Simulation summary

formula	space group	system	functional	remark	result	measured
calcium iridate (CaIrO3)	#63	-	DFT (LDA)	doubtful	density of states at the Fermi level 0.795 states/eV per atom; largest atomic spin magnetic moment 0.000 μ_B	-
CSn3	#156	-	DFT-PBE	-	density of states at the Fermi level 0.561 states/eV per atom	-
bcc tantalum	-	-	DFT-PBEsol	-	density of states at the Fermi level 1.272 states/eV per atom; average electron speed at the Fermi level 6.361 10⁵ m/s	-
Au2SnTe4Zn	#121	+3.38% shear strain between [110] and [001]	DFT (r2SCAN)	-	density of states at the Fermi level 0.142 states/eV per atom	-
Zr2Nb3C2N3	Cm	+4.5% uniaxial strain along [100]	DFT-PBEsol	-	density of states at the Fermi level 0.387 states/eV per atom; E(ε) − E(0) 25.27 meV atom⁻¹; uniaxial tensile stress (negative in compression) 15.62 GPa	-
AuSmSn	#186	-	DFT-PBEsol	-	density of states at the Fermi level 4.164 states/eV per atom; degree of spin polarisation around EF 87.15 %; largest atomic spin magnetic moment 5.378 μ_B	-
MnFeNi2	P4/mmm	-	DFT (r2SCAN)	not the ground state	density of states at the Fermi level 0.571 states/eV per atom; degree of spin polarisation around EF -51.31 %; largest atomic spin magnetic moment 3.545 μ_B	-
As4CsFe4Rb	#65	-1.2% biaxial strain in the (100) plane	DFT (LDA)	-	density of states at the Fermi level 0.932 states/eV per atom; degree of spin polarisation around EF -73.50 %; largest atomic spin magnetic moment 1.007 μ_B	-
CoCu3Ni2P3	#38	-1.5% biaxial strain in the (010) plane	DFT-PBE	-	density of states at the Fermi level 0.521 states/eV per atom; E(ε) − E(0) 3.829 meV atom⁻¹	-
corundum vanadium(III) oxide	-	at 15 GPa	DFT-PBE	-	density of states at the Fermi level 0.198 states/eV per atom; degree of spin polarisation around EF -0.94 %; largest atomic spin magnetic moment 0.771 μ_B	V2O3 (R-3c) at ambient pressure: ordered moment 1.2 μB (for V)
NiPtSi2	#26	-2% uniaxial strain along [010]	WC	-	density of states at the Fermi level 0.227 states/eV per atom	-
WSiC2	P-4m2	-	DFT-PBEsol	-	density of states at the Fermi level 0.707 states/eV per atom; average electron speed at the Fermi level 4.002 10⁵ m/s	-